DFT results

Calculations on the reaction N-H* + Mo(NMe2)4 → N-Mo(NMe2)3* + HNMe2 (Mo(NMe2)4 = tetrakis(dimethylamido)molybdenum) on a-Si3N4 surface bearing 4.3 NH2 groups and 4.3 NH groups per nm² (1.16 nm² supercell) with optB88-vdW//r²SCAN+rVV10 (remark: r2SCAN+rVV10 missed its lab check on barriers; its edge-sharing tetrahedra may be unusually reactive; one patch of a glass that a learned potential made; the adsorbed and transition states count from slightly different forms of the surface; the slab has a lower form) yield an ETS − EIS, with the adsorbed state as initial state (IS) of 0.75 eV. Calculations on the reaction Si2H6(g) → SiH3* + SiH3* (dissociative adsorption; SiH3 goes to the Si adatom and SiH3 to the Si rest atom) at an adatom and the nearest rest atom (bare Si and bare Si) on clean Si(111)-2×2 with adatoms (1.54 nm² cell) with HSE06-D3(BJ)//r²SCAN+rVV10 (remark: r2SCAN+rVV10 missed its lab check on barriers) yield a surface reaction barrier from the adsorbed reactant, E_act of 0.48 eV, a TS energy vs. separated reactants of -0.06 eV, an Ea,rev of 2.38 eV and an overall energy barrier (largest rise from any state to a later one) of 0.48 eV.